DFT results

At the r2SCAN+rVV10 level, a free-standing (112) slab of tetragonal (P42/nmc) HfO2 with 8 cation layers (indexed on a 3.6 × 3.6 × 5.2 Å cell, with 3 HCl taken up on each face per 36 Å² cell) (remark: not checked against measurements; it may have no barrier to the lower form; sensitive to the arrangement of H; only metastable) shows an average bond length d of OH with 3 cation neighbors on the lower-vacuum-level side of 2.25 Å, a mean QTAIM charge of OH bonded to 3 cations at the surface with the lower vacuum energy level of -0.69 e, an average cation–H2O bond length for H2O coordinated to 1 cation on the lower-vacuum-level face of 2.20 Å and a ⟨q_Bader⟩ for H2O coordinated by 1 cation on the lower-E_vac surface of -0.01 e.